r2SCAN+rVV10 run on AgBr(100)/Zn2SnO4(010) [spinel (110)] stack, coincidence cell 2 finished: work of separation = 0.833 J/m², shortest distance across = 2.23 Å, interface dipole = 0.289 eV
r2SCAN+rVV10 with HSE06 band edges run on bilayer with MgCl2 on top of MoSi2N4 finished: electron barrier from the lower sheet into the upper = 1.79 eV
r2SCAN+rVV10 run on MgGeAs2(001)/BaO(100) stack finished: work of separation = 0.789 J/m², shortest distance across = 1.88 Å, interface dipole = 2.87 eV
r2SCAN+rVV10 run on MgSe(100)/CdCN2(01-12) stack, coincidence cell 2 finished: work of separation = 0.612 J/m², shortest distance across = 2.12 Å, interface dipole = 0.580 eV
r2SCAN+rVV10 with HSE06 band edges run on rhombohedral MoS2(0001) grown on MoSe2(0001) finished: valence offset (film less substrate) = -0.399 eV, conduction offset (film less substrate) = -0.389 eV
r2SCAN+rVV10 run on Nb3Sn(111)/Sb2Te3(0001) stack finished: shortest distance across = 2.83 Å, interface dipole = -1.12 eV
r2SCAN+rVV10 with HSE06 band edges run on Ga2AsP(100) [zincblende (110)] with a CoAl(110) overlayer (remark: this method failed a lab check: a barrier's change between two metals on one substrate) finished: electron barrier = 0.603 eV, hole barrier = 1.16 eV
DFT (r2SCAN) run on monoclinic aluminum niobate finished: bulk modulus = 193 GPa
r2SCAN+rVV10 with HSE06 band edges run on single-layer WSi2N4 on a PdBi2 electrode (remark: this method failed a lab check: a barrier's change between two contacts, against spectra) finished: electron barrier = 0.720 eV, hole barrier = 1.97 eV
r2SCAN+rVV10 run on Pd(100)/AlInAs2(001) [zincblende (100)] stack finished: shortest distance across = 2.41 Å, interface dipole = 1.08 eV
r2SCAN+rVV10 with HSE06 band edges run on Pbcn CaNb2O6(010) on P42/nmc ZrO2(100), fit 2 finished: valence offset (film less substrate) = -0.224 eV, conduction offset (film less substrate) = -0.631 eV
r2SCAN+rVV10 run on Rh(111) on ZrSiO4(100) (zircon structure) (remark: this method failed a lab check: a work of adhesion's change between two substrates) finished: work of separation = 1.08 J/m², work of adhesion (at most twice the metal's surface energy) = 1.08 J/m², contact angle = 127 degrees
r2SCAN+rVV10 with HSE06 band edges run on Fd-3m ZrMo2(111) on Imm2 SrSi6N8(010) (remark: this method failed a lab check: a barrier's change between two metals on one substrate) finished: electron barrier = 1.97 eV, hole barrier = 2.47 eV
r2SCAN+rVV10 run on Mo2B(101)/MgSe(100) stack, coincidence cell 2 (remark: this method failed a lab check: work of separation) finished: work of separation = 1.59 J/m²
r2SCAN+rVV10 run on Rh(110)/MnPt(110) stack finished: work of separation = 3.80 J/m², shortest distance across = 2.34 Å, contact potential = 0.0382 eV
HSE06 + SOC run on ZnMgS (56.25% Zn)/ZnSe heterojunction, strained to GaAs (110) finished: electron barrier from the first layer into the second = -0.181 eV, hole barrier from the first layer into the second = -0.920 eV, computed first layer's gap = 3.42 eV, computed second layer's gap = 2.32 eV